* intermediate in the aqueous cleavage of the Ta-N bond of TaO(OH)2-NHTaO(OH)2 (a cluster model of the oxidised surface of a nitride of Ta) by HF with H3O⁺, 3 further explicit waters, etchant at 1 mol/L, its parts already together, a path on which the metal first binds the new group; at this point: with the bond whole and a new group other than water on the metal: ωB97M-V/SMD//B3LYP-D4 Ta–N(leaving group) Wiberg bond index 0.48